Simulation summary

Q: What does MVS give for a neutral zinc vacancy (VZn) (8-fold site) in Ca2Zn3Ga4Sn in P-4m2 (30-atom cell)?
A: The density of states within about 0.4 eV of the Fermi level is 0.223 states/eV per atom.

Q: What does SCAN+rVV10 give for a neutral La vacancy in La2Ag3GaAl4 in P-4m2 (30-atom cell)?
A: The density of states within about 0.4 eV of the Fermi level is 0.462 states/eV per atom.

Task: estimate the r2SCAN+rVV10 result for TaMo11Ir4 in P1 (far pair).
Answer: density of states within about 0.4 eV of the Fermi level 0.972 states/eV per atom

Task: estimate the HLE17 result for antimony at the iridium position (Sb_Ir) in A15 V3Ir (1 in 8).
Answer: density of states within about 0.4 eV of the Fermi level 1.050 states/eV per atom

Q: What does PBEsol give for indium at the magnesium position (InMg) in SrMg2PtGe in I4mm (1 in 10)?
A: The density of states within about 0.4 eV of the Fermi level is 0.442 states/eV per atom.

Task: estimate the PBEsol result for V substituting for Cd in CdO in Fm-3m (1 in 16).
Answer: density of states within about 0.4 eV of the Fermi level 0.173 states/eV per atom, spin polarisation near the Fermi level 69.15 %, net spin moment of the cell 1.733 μB and largest spin moment on one atom 1.372 μB

Q: What does OFR2 give for ordered Sn0.5Ge0.4Si0.1 in Cm?
A: The density of states within about 0.4 eV of the Fermi level is 0.075 states/eV per atom.

Q: What does PBEsol give for zinc at the aluminum position (ZnAl) (4-fold site) in La2Pt4Al3Sn in P-4m2 (16.7% Zn)?
A: The density of states within about 0.4 eV of the Fermi level is 0.582 states/eV per atom.